Simulation summary

- substitutional nitrogen on the carbon site in the vicinity of the polar-face 4H-SiC/SiO2 interface, Si-coordinated site (CN = 4) in 4H-SiC, d = 1.5 Å from interface 1, (0001) Si face in contact with SiO2: HISS (remark: one site in one model; the same calculation in HSE06 missed its lab check) (+1/0) charge transition level above the VBM of 4H-SiC 3.40 eV
- H_i near the Al2O3/4H-SiC(0001) interface, 2.4 Å inside the a-Al2O3 layer from interface 2, the (000-1) C face of 4H-SiC, 1 O bonding in the +1 charge state, 2 Al in the -1 charge state: TASK (remark: one site in one model; one charge is only metastable; the H stays a proton, with its electrons on the stack's own atoms; its depth differs with its charge; the same calculation in HSE06 missed its lab check) (+1/0) charge transition level above the VBM of 4H-SiC 4.06 eV, (0/-1) charge transition level above the VBM of 4H-SiC -1.66 eV